Calculated properties

| formula | space group | case | method | energy of formation [eV] |
|---|---|---|---|---|
| TiAs2O5 | P21/c | neutral O vacancy, O-rich | HSE06 hybrid DFT | 2.91 |
| Cd6Te5S | P-421m | neutral vacancy on the cadmium sublattice (V_Cd), Cd-rich | r2SCAN+rVV10 | 2.81 |
| Zr3TeO8 | Pca21 | neutral Zr vacancy, Zr-rich | r2SCAN meta-GGA | 11.42 |
| Ti6Al2N | I4/mmm | neutral N vacancy, N-rich | r2SCAN meta-GGA | 4.00 |
| MgBe10C4N2 | R-3m | neutral vacancy on the nitrogen sublattice (V_N), N-rich | r2SCAN meta-GGA | 5.90 |
| CdSc4Hf(AsO4)6 | Cm | neutral vacancy on the oxygen sublattice (V_O), O-rich | r2SCAN meta-GGA | 1.79 |
| Ti15Mo5N19 (titanium molybdenum nitride) | P4/m | neutral vacancy on the nitrogen sublattice (V_N), N-rich | r2SCAN meta-GGA | 0.86 |
| LaY5W4Sb2O24 | P2 | neutral vacancy on the tungsten sublattice (V_W), W-rich | DFT (PBEsol) | 6.67 |